Calculated properties

Q: What does PBE0-D3(BJ)//ωB97X-D3(BJ) give for the gas-phase ion-pair formation e⁻ + SnMe3I → SnMe2I⁺ + CH3⁻ + e⁻ (remark: not checked against measurements)?
A: The thermochemical threshold energy at 0 K is 9.66 eV.

Q: What does B2GP-PLYP-D3(BJ)//ωB97X-D3(BJ) give for dissociative electron attachment to gas-phase AuCl(C2H4) producing AuCl⁻ and C2H4 (remark: not checked against measurements)?
A: The thermochemical threshold energy at 0 K is 0.06 eV.